DFT results

PBEsol ΔSCF on r²SCAN geometries predicts that H$_\text{i}$-Ag$_\text{Cd}$ in zincblende CdTe (F$\bar{4}$3m, no. 216) (charge 0, atom: Te with 1 Ag at 2.72 Å and 3 Cd at 2.81 to 2.82 Å, 2.7 Å from the defect) (remark: such values missed their lab check, which had only other elements) has a ΔE$_B$(Te 3d) relative to the perfect crystal of -0.12 eV.